{"formula": "AgHg2GaTe4", "sg": "I-4", "xc": "Boltzmann equation in r²SCAN+rVV10", "remark": "without scattering by electrons", "κL,max/κL,min at 300 K (r2SCAN, BTE)": 1.16, "κ_lat along the lowest-conductivity axis (T = 300 K, BTE, r²SCAN) [W/m-K]": 0.55, "mean phonon thermal conductivity κph at 300 K calculated using r2SCAN with van der Waals corrections [W/m-K]": 0.61}
{"formula": "NbRhGe", "sg": "P-62m", "xc": "Boltzmann equation in r²SCAN+rVV10", "remark": "without scattering by electrons; metallic, and in good metals electrons carry most of the heat; the lattice part leaves out scattering by electrons, so may be too high", "κL,max/κL,min at 300 K (r2SCAN, BTE)": 1.41, "κ_lat along the lowest-conductivity axis (T = 300 K, BTE, r²SCAN) [W/m-K]": 4.11, "isotropic average of the lattice thermal conductivity tensor at 300 K (Boltzmann transport, r2SCAN meta-GGA) [W/m-K]": 4.67, "average κ_lat (r2SCAN+vdW, 300 K, grain size 20 nm) [W/m-K]": 2.23}